DFT results

Within PBEsol, Al₂AuN₄Pb₄Zr₈ (space group #6) is found to have a modulus of rigidity of 39 GPa and an elastic modulus (E) of 104 GPa.

Li₂MnO₁₂W₃ (space group #13) was studied in r2SCAN+U, where its modulus of rigidity equals 65 GPa and its elastic modulus (E) equals 165 GPa.

Ta₇W (space group #200) was studied in r2SCAN+rVV10, where its modulus of rigidity equals 55 GPa and its elastic modulus (E) equals 151 GPa.

Within r2SCAN, BeIn2SiO6 (space group C2) is found to have a modulus of rigidity of 79 GPa and an elastic modulus (E) of 205 GPa.

Ge₄Sn₃Zr₁₀ (space group #157) (ISPIN = 1) was studied in r2SCAN, where its modulus of rigidity equals 70 GPa and its elastic modulus (E) equals 176 GPa.

Within r2SCAN+rVV10, YBiO4 (space group P2/c) is found to have a modulus of rigidity of 37 GPa and an elastic modulus (E) of 103 GPa.

LaScGe (space group I4/mmm) was studied in r2SCAN, where its modulus of rigidity equals 43 GPa and its elastic modulus (E) equals 106 GPa.

ordered CdSn₀.₅Ge₀.₅N₂ (space group #82) was studied in r2SCAN, where its modulus of rigidity equals 60 GPa and its elastic modulus (E) equals 159 GPa.

B₂Ni₂Ra (space group #63) was studied in r2SCAN, where its modulus of rigidity equals 35 GPa and its elastic modulus (E) equals 92 GPa.

K4Ta2Se9 (space group P1) was studied in r2SCAN, where its modulus of rigidity equals 6 GPa and its elastic modulus (E) equals 15 GPa.

SrV6O15 (space group P1) was studied in r2SCAN+U, where its modulus of rigidity equals 47 GPa and its elastic modulus (E) equals 121 GPa.

Within r2SCAN, Ba2ZnTaO6 (space group Fm-3m) is found to have a modulus of rigidity of 55 GPa and an elastic modulus (E) of 144 GPa.

ordered In₀.₂₅Al₀.₇₅N (space group #121) was studied in r2SCAN, where its modulus of rigidity equals 108 GPa and its elastic modulus (E) equals 272 GPa.

AlScY (space group #194) was studied in r2SCAN, where its modulus of rigidity equals 46 GPa and its elastic modulus (E) equals 111 GPa.

Within r2SCAN, ScAlB2O6 (space group C2/c) is found to have a modulus of rigidity of 159 GPa and an elastic modulus (E) of 389 GPa.

Within r2SCAN, Al₄C₅Cd₂Ti₂V₈ (space group #164) is found to have a modulus of rigidity of 102 GPa and an elastic modulus (E) of 253 GPa.

palmierite-type Ba₃Nb₂O₈ (space group #166) was studied in r2SCAN+rVV10, where its modulus of rigidity equals 29 GPa and its elastic modulus (E) equals 79 GPa.

Within r2SCAN, O₆Ru₂Sr (space group #162) is found to have a modulus of rigidity of 43 GPa and an elastic modulus (E) of 114 GPa.

AgAu₃O₁₆V₄ (space group #2) was studied in r2SCAN, where its modulus of rigidity equals 18 GPa and its elastic modulus (E) equals 42 GPa.

Within r2SCAN+rVV10, CuLaSb₂ (space group #129) is found to have a modulus of rigidity of 29 GPa and an elastic modulus (E) of 78 GPa.

Within r2SCAN, InNi₂Ti (space group #51) is found to have a modulus of rigidity of 32 GPa and an elastic modulus (E) of 90 GPa.

F₁₂InNa₃Zn₄ (space group #204) was studied in r2SCAN+rVV10, where its modulus of rigidity equals 33 GPa and its elastic modulus (E) equals 87 GPa.

Within r2SCAN, I₂O₃Zr₂ (space group #12) is found to have a modulus of rigidity of 18 GPa and an elastic modulus (E) of 44 GPa.

Within r2SCAN, CN₃Ti₆ (space group #11) is found to have a modulus of rigidity of 121 GPa and an elastic modulus (E) of 306 GPa.

FeCoP (space group P-62m) was studied in r2SCAN, where its modulus of rigidity equals 109 GPa and its elastic modulus (E) equals 278 GPa.

ordered Ga₀.₅Al₀.₅SiSe (space group #166) was studied in r2SCAN+rVV10, where its modulus of rigidity equals 24 GPa and its elastic modulus (E) equals 61 GPa.

double perovskite IrLa₂NiO₆ was studied in r2SCAN+U, where its modulus of rigidity equals 55 GPa and its elastic modulus (E) equals 150 GPa.

Within r2SCAN, Cu₄₇Ge₆Pd (space group #1) is found to have a modulus of rigidity of 43 GPa and an elastic modulus (E) of 118 GPa.

HfN₃Re (space group #63) was studied in r2SCAN, where its modulus of rigidity equals 147 GPa and its elastic modulus (E) equals 382 GPa.

Within r2SCAN+rVV10, Ta2O5 (space group C2/m) is found to have a modulus of rigidity of 37 GPa and an elastic modulus (E) of 96 GPa. As measured, Ta2O5 (amorphous) has a Young's modulus of 140 GPa (film). As measured, Ta2O5 (phase not stated) has a shear modulus of 58 GPa (effective C44 of textured sputtered film, surface acoustic waves).

O₃VY (space group #62) was studied in r2SCAN, where its modulus of rigidity equals 92 GPa and its elastic modulus (E) equals 239 GPa.

Li2Zr3N4 (space group P3m1) was studied in PBEsol, where its modulus of rigidity equals 122 GPa and its elastic modulus (E) equals 290 GPa.